Simulation summary

Calculations on Cr impurity in MoSi₂ in I4/mmm (Δμi ≤ 0 and vacancy E_f ≥ 0 as the only bounds on the rich limits, no limits from other compounds) with PBEsol on r2SCAN geometries (remark: not checked against measurements; may not be converged with the cell's size; this route is in doubt) yield a Mo-rich equilibrium activation enthalpy of interstitial diffusion, with its most stable site as the zero of energy of 6.27 eV and a Si-rich equilibrium activation enthalpy of interstitial diffusion, with its most stable site as the zero of energy of 8.07 eV.